According to r2SCAN, Ta2CoIr3 (I4_1md) has a largest atomic moment of 1.12 μB, a magnetisation of 0.00 T, a size of the spin polarisation at Fermi level of 0.00 % and a lead of parallel spins over the best other order of -33 meV per magnetic atom.
According to r²SCAN+rVV10, CuSi2N3 (Cmc21) has a volume of 9.8 Å³ per atom.